Simulation summary

HSE06 hybrid DFT predicts that TaO2 (space group P2_1/c, No. 14) (remark: doubtful: it includes the strain energy of another functional's geometry) has a relative energy (rutile phase = 0) of -63.39 meV per atom.